Computed values

r2SCAN run on Nb3Ru2CuSn3 (Cc) finished: D_calc = 8.59 g/cm^3, signed distance to the hull of all other phases (positive above) = 32 meV atom⁻¹, cohesive energy per atom = 5.29 eV/atom